Calculated properties

- Cu3GeNa6O12Ti2 [P-1, no. 2]: r²SCAN+U shear modulus G 69 GPa, Young's modulus 173 GPa
- ordered Ga0.5Al0.5Te [R3m, no. 160]: HSE06+D3 net spin moment 0.00 μB per atom
- Dy2O2Se [P-3m1, no. 164]: DFT-r2SCAN formation energy per atom -3.46 eV atom⁻¹
- Al6Li8Nb8O50Ti7W [P1, no. 1], NM calculation: DFT-r2SCAN formation energy per atom -2.92 eV atom⁻¹